Computed values

SCAN predicts that orthorhombic Sn2Zn3Pt3 (Pmm2) has a density of electronic states g(E) within roughly 0.2 eV on either side of the Fermi level of 0.279 states/eV per atom.